Simulation summary

Task: estimate the PBEsol+DMFT result for CsTiTe2 in C2/c.
Answer: largest persistent d-electron local moment in the paramagnet 0.790 μ_B and max. instantaneous d moment 1.658 μ_B

Q: What does PBEsol+DMFT give for Mo substituting for In in hexagonal InGaO3 in P63/mmc (1 in 6)?
A: The largest persistent d-electron local moment in the paramagnet is 2.810 μ_B and the max. instantaneous d moment is 2.968 μ_B.

Q: What does PBEsol+DMFT give for cubic perovskite SrFeO3?
A: The largest persistent d-electron local moment in the paramagnet is 3.698 μ_B and the max. instantaneous d moment is 3.867 μ_B.

Q: What does PBEsol+DMFT give for Ni incorporated on the Co sublattice (site 2 of 2) in Fe3Co4 in R-3m (substitution level 1/16)?
A: The largest persistent d-electron local moment in the paramagnet is 2.365 μ_B and the max. instantaneous d moment is 2.650 μ_B.